Relaxed structures from a DFT study of a free-standing 0.23 nm thick (112) film of Al3Hf (I4/mmm); D022 structure, 1 atomic layer

They can include metastable forms, forms that only their symmetry keeps from distorting, and reference structures, such as a clean host or a free molecule. Many lattices were held, and may come from another functional.

A film (3 Al and 1 Hf atoms), relaxed in PBEsol:
4
Lattice="5.2207 0 0 0 5.5423 0 0 0 15" pbc="T T F"
Hf 0.025 0.012 7.082
Al 2.637 1.363 7.527
Al 2.634 4.204 7.524
Al 0.027 2.783 7.638

A film (3 Al and 1 Hf atoms), relaxed in PBEsol:
4
Lattice="5.2207 0 0 0 5.5423 0 0 0 15" pbc="T T F"
Hf 0 0 7.5
Al 2.61 1.349 7.5
Al 0 2.771 7.5
Al 2.61 4.193 7.5

A film (3 Al and 1 Hf atoms, net moment 0.3 μB), relaxed in r2SCAN:
4
Lattice="5.2207 0 0 0 5.5423 0 0 0 15" pbc="T T F"
Hf 0.026 0.012 7.117
Al 2.636 1.345 7.528
Al 2.636 4.221 7.528
Al 0.026 2.783 7.599
